Simulation summary

Crystal & System & Theory & Principal ¹³C hyperfine value (smallest in size) [MHz] & Principal ¹³C hyperfine value (middle in size) [MHz] & Principal ¹³C hyperfine value (largest in size) [MHz] & Core-polarization part of the isotropic ¹³C hyperfine coupling [MHz] \\
\hline
4H-CSi & Cr replacing Si, 4H polytype, charge +1, spin 1/2, on the hexagonal site of Si, about C1 symmetry, nucleus: C with 1 Cr at 1.89 Å and 3 Si at 1.91 Å, 1.89 Å from the atom with the most spin & HSE06 & -22.1 & -31.7 & -33.3 & 7.79 \\